DFT results

We ran r2SCAN+rVV10 on a short-circuited metal-insulator-metal stack (metal: Mo(110), insulator: wurtzite Al$_{0.67}$Sc$_{0.33}$N(0001)) (8 cation planes thick, ordered alloy with zigzag chains of the rarer cation, bcc Mo strained to fit the film, abrupt single-domain model, with Al in place of all the outermost cations at its top interface, polarized toward the top interface, planes counted from the interface that the polarization points away from) (remark: not checked against measurements) and found that its mean cation Bader charge in cation plane 1 is 2.18 e, its mean cation Bader charge in cation plane 2 is 2.23 e, its mean cation Bader charge in cation plane 3 is 2.23 e, its mean cation Bader charge in cation plane 4 is 2.22 e, its mean cation Bader charge in cation plane 5 is 2.22 e and its mean cation Bader charge in cation plane 6 is 2.22 e.

We ran r2SCAN+rVV10 on the short-circuited W(110)/Pca2_1-HfO$_2$(001)/W(110) heterostructure (8 cation planes thick, bcc W strained to fit the film, abrupt single-domain model, polarization counted from cubic fluorite, with 1/2 N added for each outermost cation at its top interface, polarized away from the top interface, planes counted from the interface that the polarization points away from) (remark: not checked against measurements) and found that its mean cation Bader charge in cation plane 1 is 2.54 e, its mean cation Bader charge in cation plane 2 is 2.65 e, its mean cation Bader charge in cation plane 3 is 2.65 e, its mean cation Bader charge in cation plane 4 is 2.65 e, its mean cation Bader charge in cation plane 5 is 2.66 e and its mean cation Bader charge in cation plane 6 is 2.66 e.

When a shorted capacitor of wurtzite Al0.67Sc0.33N (0001) between Ru(0001) electrodes (8 cation planes thick, ordered alloy with zigzag chains of the rarer cation, hcp Ru strained to fit the film, abrupt single-domain model, with 1 N added for each outermost cation at its top interface, polarized toward the top interface, planes counted from the interface that the polarization points away from) is calculated with r2SCAN+rVV10 (remark: not checked against measurements), the mean cation Bader charge in cation plane 1 is 2.20 e, the mean cation Bader charge in cation plane 2 is 2.23 e, the mean cation Bader charge in cation plane 3 is 2.23 e, the mean cation Bader charge in cation plane 4 is 2.23 e, the mean cation Bader charge in cation plane 5 is 2.23 e and the mean cation Bader charge in cation plane 6 is 2.23 e.

We ran r2SCAN+rVV10 on a tetragonal P4mm KNbO$_3$(001) slab between two Co-terminated CoAl(001) contacts held at the same potential (16 cation planes, NbO$_2$/KO terminated (bottom/top), CsCl-type CoAl electrodes strained to the film, abrupt monodomain model, P pointing toward the top interface, planes counted from the interface P points away from) (remark: not checked against measurements) and found that its mean cation Bader charge in cation plane 1 is 2.54 e, its mean cation Bader charge in cation plane 2 is 0.84 e, its mean cation Bader charge in cation plane 3 is 2.85 e, its mean cation Bader charge in cation plane 4 is 0.83 e, its mean cation Bader charge in cation plane 5 is 2.86 e and its mean cation Bader charge in cation plane 6 is 0.83 e.

When a wurtzite-phase Al$_{0.67}$Sc$_{0.33}$N (0001) layer between two grounded Ti-terminated TiN (111) contacts (8 cation planes thick, ordered alloy with zigzag chains of the rarer cation, rock-salt TiN strained to fit the film, abrupt single-domain model, with Ta in place of the metal of the electrode's first plane at its top interface, polarized toward the top interface, planes counted from the interface that the polarization points away from) is calculated with r2SCAN+rVV10 (remark: not checked against measurements; the electrode is strained by up to 5.6%), the mean cation Bader charge in cation plane 1 is 2.14 e, the mean cation Bader charge in cation plane 2 is 2.23 e, the mean cation Bader charge in cation plane 3 is 2.23 e, the mean cation Bader charge in cation plane 4 is 2.23 e, the mean cation Bader charge in cation plane 5 is 2.23 e and the mean cation Bader charge in cation plane 6 is 2.23 e.

When the short-circuited Mo(110)/Pca2_1-Hf$_{0.5}$Zr$_{0.5}$O$_2$(001)/Mo(110) heterostructure (8 cation planes thick, ordered alloy, bcc Mo strained to fit the film, abrupt single-domain model, polarization counted from cubic fluorite, with Sc in place of all the outermost cations and 1/2 O removed for each outermost cation at its top interface, polarized toward the top interface, planes counted from the interface that the polarization points away from) is calculated with r2SCAN+rVV10 (remark: not checked against measurements; the film became distorted at an interface), the mean cation Bader charge in cation plane 1 is 2.43 e, the mean cation Bader charge in cation plane 2 is 2.67 e, the mean cation Bader charge in cation plane 3 is 2.67 e, the mean cation Bader charge in cation plane 4 is 2.67 e, the mean cation Bader charge in cation plane 5 is 2.67 e and the mean cation Bader charge in cation plane 6 is 2.67 e.

We ran r2SCAN+rVV10 on tetragonal (P4mm) PbTiO$_3$(001) sandwiched between short-circuited Au(001) electrodes (N = 16 cation planes, terminations TiO$_2$ (bottom) and PbO (top), Au electrodes, fcc, in-plane lattice set by the film, sharp interfaces, single domain, P toward the top interface, planes indexed from the interface that P points away from) (remark: not checked against measurements; the electrode is strained by up to 5.7%) and found that its mean cation Bader charge in cation plane 1 is 2.26 e, its mean cation Bader charge in cation plane 2 is 1.44 e, its mean cation Bader charge in cation plane 3 is 2.31 e, its mean cation Bader charge in cation plane 4 is 1.43 e, its mean cation Bader charge in cation plane 5 is 2.31 e and its mean cation Bader charge in cation plane 6 is 1.43 e.

When a shorted capacitor of polar (Pca21) ZrO2 (001) between W(110) electrodes (8 cation planes thick, bcc W strained to fit the film, abrupt single-domain model, polarization counted from cubic fluorite, with 1/2 F added for each outermost cation at its top interface, polarized toward the top interface, planes counted from the interface that the polarization points away from) is calculated with r2SCAN+rVV10 (remark: not checked against measurements), the mean cation Bader charge in cation plane 1 is 2.46 e, the mean cation Bader charge in cation plane 2 is 2.68 e, the mean cation Bader charge in cation plane 3 is 2.68 e, the mean cation Bader charge in cation plane 4 is 2.68 e, the mean cation Bader charge in cation plane 5 is 2.68 e and the mean cation Bader charge in cation plane 6 is 2.68 e.

When a ferroelectric o-phase (Pca21) Hf$_{0.5}$Zr$_{0.5}$O$_2$ (001) layer between two grounded Ti-terminated TiB$_2$ (0001) contacts (8 cation planes thick, ordered alloy, AlB2-type TiB2 strained to fit the film, abrupt single-domain model, polarization counted from cubic fluorite, polarized from bottom to top, with one O moved from the film's outermost layer into the electrode at the top interface, one per 79 Å², neutral cell, planes counted from the interface that the polarization points away from) is calculated with r2SCAN+rVV10 (remark: not checked against measurements), the mean cation Bader charge in cation plane 1 is 2.22 e, the mean cation Bader charge in cation plane 2 is 2.67 e, the mean cation Bader charge in cation plane 3 is 2.67 e, the mean cation Bader charge in cation plane 4 is 2.67 e, the mean cation Bader charge in cation plane 5 is 2.67 e and the mean cation Bader charge in cation plane 6 is 2.64 e.

We ran r2SCAN+rVV10 on a (001)-oriented polar orthorhombic Hf$_{0.5}$Zr$_{0.5}$O$_2$ film (space group Pca2_1) between two short-circuited RuAl(110) electrodes (10 cation planes thick, ordered alloy, CsCl-type RuAl strained to fit the film, abrupt single-domain model, polarization counted from cubic fluorite, planes counted from the interface that the polarization points away from) (remark: not checked against measurements) and found that its mean cation Bader charge in cation plane 1 is 2.49 e, its mean cation Bader charge in cation plane 2 is 2.67 e, its mean cation Bader charge in cation plane 3 is 2.67 e, its mean cation Bader charge in cation plane 4 is 2.67 e, its mean cation Bader charge in cation plane 5 is 2.67 e and its mean cation Bader charge in cation plane 6 is 2.67 e.

We ran r2SCAN+rVV10 on a ferroelectric o-phase (Pca21) Hf$_{0.5}$Zr$_{0.5}$O$_2$ (001) layer between two grounded Ti-terminated TiN (111) contacts (8 cation planes thick, ordered alloy, rock-salt TiN strained to fit the film, abrupt single-domain model, polarization counted from cubic fluorite, polarized from bottom to top, with one O moved from the film's outermost layer into the electrode at the top interface, one per 79 Å², neutral cell, planes counted from the interface that the polarization points away from) (remark: not checked against measurements; an electrode reconstructed; the defect may be spread over several sites; the film became distorted at an interface) and found that its mean cation Bader charge in cation plane 1 is 2.20 e, its mean cation Bader charge in cation plane 2 is 2.67 e, its mean cation Bader charge in cation plane 3 is 2.67 e, its mean cation Bader charge in cation plane 4 is 2.67 e, its mean cation Bader charge in cation plane 5 is 2.67 e and its mean cation Bader charge in cation plane 6 is 2.64 e.

We ran r2SCAN+rVV10 on a shorted capacitor of wurtzite Al0.67Sc0.33N (0001) between W(110) electrodes (8 cation planes thick, ordered alloy with zigzag chains of the rarer cation, bcc W strained to fit the film, abrupt single-domain model, with 1/3 N added for each outermost cation at its top interface, polarized away from the top interface, planes counted from the interface that the polarization points away from) (remark: not checked against measurements) and found that its mean cation Bader charge in cation plane 1 is 2.20 e, its mean cation Bader charge in cation plane 2 is 2.23 e, its mean cation Bader charge in cation plane 3 is 2.22 e, its mean cation Bader charge in cation plane 4 is 2.22 e, its mean cation Bader charge in cation plane 5 is 2.22 e and its mean cation Bader charge in cation plane 6 is 2.22 e.